Simulation summary

crystal, case, method, remark, "Ti 2p3/2 core-level binding energy (CLBE, Fermi-level reference, aligned to one measured peak) [eV]"
bare C54-TiSi2(001), "surface Ti atom (bonded to 8 Si, and to Cl of the adsorbate; level with the adsorbate-free surface's top heavy atom; one of 3 alike) beside intact adsorbed Si2Cl6, coverage 0.64 per nm²", r2SCAN ΔSCF on r2SCAN+rVV10 geometries, "its lab check passed, but had no case like this; the thin slab distorts; the surface is metastable, as it has a lower form; partly dissociated, with a bond stretched by over 18%; its calibration, in a metal, may not carry over; at best metastable, as a reacted form is lower; a bond of the surface opens", 453.94
bare TiN(100), "surface Ti atom (bonded to 5 N, and to O of the adsorbate; level with the adsorbate-free surface's top heavy atom; one of 2 alike) beside reacted tBuCOOH (split into C5H9O2 (on Ti) and H (on Ti)), coverage 0.86 per nm²", PBEsol ΔSCF on r2SCAN+rVV10 geometries, "its lab check passed, but had no case like this; its calibration, in a metal, may not carry over; other products may be lower", 455.09